{"formula": "a-InGaZnO (In:Ga:Zn = 1:1:2)", "case": "O atom (bonded to 1 In, 2 Ga and 1 Zn; 3.08 Å from the defect) at an O vacancy holding one H (charge +1; as H on metal; the missing O was bonded to 1 In and 2 Zn; nearest metals Zn at 1.8 Å, In at 2.0 Å, Zn at 2.8 Å, Zn at 2.9 Å and Zn at 3.0 Å)", "xc": "DFT-r2SCAN", "remark": "not checked against measurements; a learned potential made the glass; without the cell's charged background, about 0.2 eV higher per unit of positive charge; with the core hole its sign may differ", "initial-state ΔBE(O 1s) vs. the O mean in the defect-free film [eV]": 0.20, "initial-state O 1s core-level shift (CLS) from the same atom's binding energy in the pristine structure [eV]": -0.14}
{"formula": "Si–Si bond breaking by F⁻ attack on Si(OH)3-SiH2OH in water (cluster model for Si)", "case": "3 additional explicit H₂O, etchant at 1 mol L⁻¹, associative reaction path", "xc": "ωB97M-V/SMD//B3LYP-D4", "remark": "this method missed its lab check", "relative electronic energy of the pre-reactive complex (separated reactants set to zero) [kJ/mol]": -72.7, "TS1 electronic energy relative to the free reactants (Si-F bond forms) [kJ/mol]": -51.4, "electronic energy of formation of the first intermediate (adduct) from the isolated reactants [kJ/mol]": -62.5, "electronic energy of TS2 (Si–Si bond cleavage) relative to separated reactants [kJ/mol]": -26.1, "electronic energy of the bond-cleaved second intermediate (new substituent at the center) measured from the reactants at infinite separation [kJ/mol]": -48.6, "electronic energy of TS3 (H transfer) relative to the separated reactants [kJ/mol]": -34.3}
{"formula": "H elimination from adsorbed cyclo[CH2CH2CH2CH2CH2] to adsorbed cyclo[CH2CH2CH2CH2CH] plus adsorbed H on the Si-terminated NbSi2(10-12) surface", "xc": "harmonic transition-state theory on RPBE//rev-vdW-DF2", "300 °C reverse rate constant per site at unit coverages, log10(k/s⁻¹)": -0.5, "common logarithm of the reaction probability per molecule striking the surface from the gas at 300 °C": -18.8}
{"formula": "BaAg5", "sg": "P6/mmm", "xc": "DFT-r2SCAN", "remark": "not checked against measurements", "λ": 0.729, "transport e-ph coupling strength in the a direction, λ_tr,a": 0.911, "transport electron-phonon coupling strength λ_tr for current along c": 0.966, "Allen-Dynes logarithmic average phonon frequency [meV]": 7.31}
{"formula": "pair of neutral Br and Mo atoms in vacuum", "case": "energies in the center-of-mass system, collision at zero impact parameter, lowest state found", "xc": "scalar-relativistic PBE0", "remark": "not checked against measurements", "r_min at 1 eV [angstrom]": 1.871, "r_min at 3 eV [angstrom]": 1.796, "r_min at 10 eV [angstrom]": 1.635, "r_min at 30 eV [angstrom]": 1.415, "r_min at 100 eV [angstrom]": 1.139, "r_min at 300 eV [angstrom]": 0.885}
{"formula": "decomposition of chemisorbed or physisorbed CH3CN to surface-bound CH2CN and H on N/Ti-terminated TiN(100)", "xc": "r2SCAN+rVV10//rev-vdW-DF2", "remark": "not checked against measurements", "reaction energy relative to isolated adsorbed species, without coadsorbate interactions [eV]": -0.26}
{"formula": "A-La2O3", "case": "Ce_La defect", "xc": "DD-RSH-CAM", "remark": "a further charge may be stable; not checked against measurements", "highest stable charge q [e]": 1, "lowest value of q among the stable charge states [e]": -1}
{"formula": "N-Ga3 dangling bond near the polar GaN/SiO2 interfaces", "case": "0.9 Å into the GaN from interface 2, the N face, (000-1), of GaN against SiO2, total charge +1, reaction: N-H + H on an anion → bare N + H2", "xc": "DFT-r2SCAN", "remark": "one path at one site in one model; the reactants have a lower arrangement; not checked against measurements", "initial-state energy relative to an isolated neutral dangling bond, gas-phase H2 and a hole at the valence-band maximum of GaN [eV]": -4.41}
{"formula": "bare Mo(110)", "case": "HfCl4 adsorbed on a full inhibitor layer of acetylacetone (enol) (bound by Hacac → C5H7O2* + ½ H2; 3.3 per nm²), less one molecule per cell,, 1.54 nm² cell", "xc": "optB88-vdW//r2SCAN+rVV10", "remark": "not checked against measurements", "molecular adsorption energy (negative if bound) [eV]": -1.42}
{"formula": "a-InGaZnO (In:Ga:Zn = 4:2:3)", "case": "Ga atom (neighbours O at 1.82, 1.87 and 1.89 Å; H at 1.58 Å; nearest metal Zn at 3.20 Å; 1.58 Å from the defect) at an O vacancy holding one H (charge -1; as H on metal; the missing O was bonded to 1 In, 1 Ga and 2 Zn; nearest metals In at 1.4 Å, In at 2.1 Å, In at 2.1 Å, Zn at 3.0 Å and Ga at 3.4 Å)", "xc": "HSE06 on r2SCAN geometries", "remark": "such values missed their lab check; a learned potential made the glass; metals trap two of the electrons, and in HSE06 such forms are almost never as stable as charge +1", "nuclear quadrupole coupling constant C_Q of ⁷¹Ga [MHz]": 17.6, "asymmetry η_Q of the quadrupole coupling tensor": 0.67}
{"formula": "ZrO2 in the monoclinic P21/c phase, Ta substituting on 12.5% of cation sites and N on 6.25% of anion sites", "case": "σ = 0, single SQS configuration, Zr28Ta4O60N4", "xc": "r2SCAN+rVV10", "mean Born effective charge on Ta atoms [e]": 6.14, "mean Born effective charge on Zr atoms [e]": 5.34, "mean Born effective charge on O atoms [e]": -2.69, "mean Born effective charge on N atoms [e]": -3.24}
{"formula": "amorphous oxide of In and Zn in the atomic ratio 1:3", "case": "Zn atom (bonded to 4 O and 1 H; to 4 O without the defect; 1.71 Å from the defect) at interstitial H (charge -1; as H on metal; nearest metals Zn at 1.7 Å, Zn at 1.7 Å, Zn at 2.6 Å, Zn at 2.6 Å and Zn at 2.7 Å)", "xc": "DFT-r2SCAN", "remark": "such values missed their lab check; a learned potential made the glass; usually not the lowest form at this charge", "nuclear quadrupole coupling constant C_Q of ⁶⁷Zn [MHz]": -20.9, "asymmetry η_Q of the quadrupole coupling tensor": 0.76}
{"formula": "reaction of [Pt(H2O)4]²⁺ with NH3 in water to give [Pt(NH3)(H2O)3]²⁺ and H2O", "xc": "LC-ωPBE-D3(BJ)/SMD//B3LYP-D4 with no outer waters", "remark": "the same calculation in ωB97M-V/SMD missed its lab check; the method's mean absolute error on like measurements is 8.8 log units", "log10 of the stability constant at 25 °C": 17.5}
{"formula": "Ir(cyclo[C(CHCH3)CHCHCHCH])(chd) adsorbed on Ir(211)", "case": "chd: 1,3-cyclohexadiene", "xc": "optB88-vdW//rev-vdW-DF2", "remark": "the same calculation in rev-vdW-DF2 missed its lab check", "formation energy with Ir(s), CH4(g) and H2(g) as reference states [eV]": 8.84}
{"formula": "β-Si3N4", "sg": "P63/m", "case": "C on N's site next to P on Si's site, charge -1, spin 1/2, on the N site with 3 Si at a mean 1.74 Å, about Cs symmetry, nucleus: Si with 4 N at 1.68 to 1.74 Å, 3.0 Å from the atom with the most spin, mean of 2 alike", "xc": "DD-PBE0 on HSE06 geometries", "remark": "this charge is never the stable one", "Voronoi atomic spin population ρ [electrons]": 0.044}
{"formula": "gaseous SnI", "case": "name: tin monoiodide", "xc": "PBE0-D3(BJ)//ωB97X-D3(BJ)", "remark": "not checked against measurements; probably a little low, as the bonds to iodine come out too short", "vertical electron affinity [eV]": 1.35, "VDE (anion) [eV]": 1.54}
{"formula": "diamond cubic Si", "sg": "Fd-3m", "case": "C on Si's site next to interstitial Co, charge 0, spin 1/2, about C2v symmetry, nucleus: Si with 4 Si at 2.35 to 2.40 Å and 1 Co at 2.50 Å, 2.5 Å from the atom with the most spin", "xc": "DD-PBE0 on HSE06 geometries", "remark": "the isotropic part lacks core polarization", "²⁹Si Fermi contact term [MHz]": -1.65, "b(²⁹Si) (A∥ = a + 2b) [MHz]": 1.08}
{"formula": "NbN", "sg": "P-6m2", "case": "Ru_Nb defect", "xc": "DFT-r2SCAN", "QTAIM atomic charge q(Ru) [e]": 0.42, "atomic magnetic moment of ruthenium [μ_B]": 0.0, "Ω_rel [Å³]": -0.9, "nearest Ru–N separation [angstrom]": 2.16, "nearest Ru–Nb separation [angstrom]": 2.71}
{"formula": "InGaZnO4 in a low-density amorphous state at 5.53 g/cm³", "case": "In atom (with a share of the trapped electrons; neighbours O at 2.22, 2.28, 2.34, 2.40 and 2.43 Å; nearest metal In at 3.03 Å; 2.95 Å from the defect) at interstitial H (charge -1; as a hydroxyl; nearest metals In at 2.6 Å, In at 2.7 Å, In at 2.9 Å, Ga at 3.1 Å and In at 3.3 Å)", "xc": "HSE06 on r2SCAN geometries", "remark": "such values missed their lab check, which had only other elements; a learned potential made the glass; metals trap two of the electrons, and in HSE06 such forms are almost never as stable as charge +1", "nuclear quadrupole interaction constant C_Q(¹¹⁵In) [MHz]": -287, "asymmetry η_Q of the quadrupole coupling tensor": 0.38}
{"formula": "bilayer of GaSe-type Ga2SSe (Se-Ga-Ga-S from the bottom) on H-MoTe2 in AbA AccA stacking", "case": "stacking listed bottom to top, anions in uppercase, layers strained to a common in-plane lattice constant", "xc": "rev-vdW-DF2", "remark": "not checked against measurements; sensitive to the choice of valence shells", "energy relative to AbA BaaB stacking [meV per unit cell]": 73.97, "spacing of the atomic planes bounding the van der Waals gap [angstrom]": 3.969}
{"formula": "SiF4 adsorbed on silanol-terminated α-quartz SiO2(0001), 9.7 geminal Si–OH nm⁻²", "case": "undissociated, 0.70 molecules/nm²", "xc": "HSE06-D3//r2SCAN+rVV10", "remark": "the same calculation in r2SCAN+rVV10 missed its lab check", "adsorption energy (negative if bound) [eV]": -0.27}
{"formula": "monoclinic HfO2", "sg": "P2_1/c", "case": "Ni_Hf defect, N↑ − N↓ equivalent to 2 μB at q = 0 and 1 μB at q = -1", "xc": "HISS", "remark": "the spin is unsure; a lower electronic state was found; such values missed their lab check", "Franck–Condon shift d_FC in charge state 0, from the geometry of charge state -1 [eV]": 1.46, "Huang–Rhys factor in charge state 0, starting from the geometry of charge state -1": 46, "effective phonon energy ħΩ in charge state 0, along the 0/-1 configuration coordinate [meV]": 27, "Franck–Condon shift d_FC in charge state -1, from the geometry of charge state 0 [eV]": 1.45, "Huang–Rhys factor in charge state -1, starting from the geometry of charge state 0": 43, "effective phonon energy ħΩ in charge state -1, along the 0/-1 configuration coordinate [meV]": 29}
{"formula": "formation of [Si(H2SiO4)(OH)3]⁻ and H2O from [SiO(OH)3]⁻ and H4SiO4 in aqueous media", "case": "ligand, in any protonation state: silicate", "xc": "DLPNO-CCSD(T)/CBS//B3LYP-D4 plus ωB97M-V/SMD solvation with no outer waters", "remark": "not checked against measurements, and ωB97M-V/SMD's mean absolute error on binding constants is 8.1 log units", "log K_eq at 25 °C": 3.2}
{"formula": "Cl substituting for Al at the Σ3 (112)[1-10] symmetric tilt grain boundary in CsCl-type RhAl", "case": "one solute atom per 0.87 nm²", "xc": "DFT-PBEsol", "remark": "not checked against measurements", "Rice-Wang ΔW_sep per solute, most favorable free-surface site on either side of the fracture (< 0 embrittling) [eV]": -3.48}
{"formula": "the bcc W(110) / one sheet of graphene / fcc Cu(111) junction", "case": "listed from the bottom up, matched at 7:9:9 surface cells, strained by up to 2.6%, each crystal's close-packed rows turned from the last one's by 6° then 0°, taking the sheet's zigzag rows", "xc": "r2SCAN + Landauer transport", "remark": "this method missed its lab check on sharp joins of pure metals; an idealized interface", "RA product [fΩ m²]": 5.91, "mean probability of electron backscattering into the lower W for incidence from that side [%]": 82.9, "mean reflection coefficient for electrons arriving from the top Cu layer [%]": 87.3, "Landauer–Büttiker conductance per unit area [×10¹⁵ S/m²]": 0.1440}
{"formula": "pair of neutral Tc and Bi atoms in vacuum", "case": "lowest state found, referenced to the free atoms", "xc": "scalar-relativistic LDA", "remark": "not checked against measurements", "interatomic potential at 0.9 Å [eV]": 473.9, "interatomic potential at 1 Å [eV]": 301.7, "interatomic potential at 1.1 Å [eV]": 196.6}
{"formula": "a-InGaZnO (In:Ga:Zn = 2:1:1)", "case": "In atom (neighbours O at 2.04, 2.14, 2.23 and 2.31 Å; H at 1.86 Å; nearest metal In at 3.13 Å; 1.86 Å from the defect) at an O vacancy holding two H (charge 0; as two H on metals; the missing O was bonded to 3 In and 1 Zn; nearest metals In at 2.0 Å, In at 2.2 Å, In at 2.3 Å, Zn at 3.1 Å and Ga at 3.6 Å)", "xc": "LAK on r2SCAN geometries", "remark": "such values missed their lab check, which had only other elements; a learned potential made the glass", "nuclear quadrupole interaction constant C_Q(¹¹⁵In) [MHz]": -332, "asymmetry η_Q of the quadrupole coupling tensor": 0.28}
{"formula": "clean W(110)", "case": "reaction Hf(NMe2)4 → C8H23HfN4* + H* (by C-H scission; Hf(NMe2)4 = tetrakis(dimethylamido)hafnium) at a full inhibitor layer of trimethoxy(propyl)silane (bound by Si(nPr)(OMe)3 → SiC5H13O2* + CH2O* + ½ H2; 2.0 per nm²), less one molecule per cell,, 1.48 nm² surface unit cell", "xc": "r2SCAN+rVV10", "remark": "the reference layer relaxed to a lower form", "q_Bader of the reacting W atom at the transition state [e]": 0.20, "q_Bader of the reacting C atom at the transition state [e]": 0.11, "q_Bader of the reacting H atom at the transition state [e]": -0.18}
{"formula": "clean Cu(111)", "case": "(cyclopentadienyl)tris(dimethylamido)hafnium adsorbed on a full inhibitor layer of ethanol (bound by EtOH → C2H5O* + ½ H2; 4.7 per nm²), less one molecule per cell,, 1.48 nm² surface unit cell", "xc": "r2SCAN+rVV10", "remark": "the inhibitors move aside, over an unknown barrier", "shortest adsorbate–surface H–Cu distance (H of the adsorbate, Cu of the surface) [angstrom]": 2.44, "z(Hf, precursor) − z(top heavy atom, undisturbed layer) [angstrom]": 2.8, "net charge of the adsorbed molecule by Bader charge analysis [e]": -0.01}
{"formula": "HBr adsorbed on the bare (111) facet of Pt", "case": "coverage 0.94 per nm², reacted: split into Br (on Pt) and H (on Pt), 1 Br-H bond opened", "xc": "rev-vdW-DF2", "d_min(H_ads-Pt_surf) [angstrom]": 1.56}
{"formula": "wurtzite GaN with Zn on 25% of the cation sites and W on 8.33% of the cation sites", "case": "stress-free, one quasi-random Ga32Zn12W4N48 cell", "xc": "DFT-r2SCAN", "remark": "not checked against measurements; the gap is narrow, which makes responses unsure", "low-frequency dielectric constant for E ⊥ c, clamped cell": 12.32, "ε_33^S (static)": 13.43}
{"formula": "Ru(0001), with a quarter layer of O in hcp hollows (2×2)", "case": "C atom (bonded to 3 H and Si; C-Si 1.89 Å; one of 2 alike) of intact adsorbed SiMe3(NHSiMe3), coverage 0.99 per nm²", "xc": "PBEsol ΔSCF on r2SCAN+rVV10 geometries", "remark": "not checked against measurements", "core-level C 1s binding-energy shift (relative to C bonded to 3 H and Si in gaseous SiMe3(NHSiMe3), after adding the adsorbate-free surface's work function) [eV]": -0.88}